DFT results

| Crystal | Case | Functional | Remark | Transition-state energy above the adsorbed reactants [eV] | TS energy relative to isolated reactants [eV] | Transition-state energy relative to the adsorbed products [eV] | Overall ΔE‡ including the desorption step (greatest rise from any state to any that follows it) [eV] |
|---|---|---|---|---|---|---|---|
| α-cristobalite SiO2(101) with a single-silanol surface concentration of 4.9 × 10¹⁴ cm⁻² | reaction O-H* + SiCl4 + pyridine → O-SiCl3* + pyridine·HCl (first ligand exchange), simulation box cross-sectional area: 1.63 nm2 | r²SCAN+rVV10 | this method missed its lab check on barriers | 0.66 | -0.71 | 1.41 | 1.27 |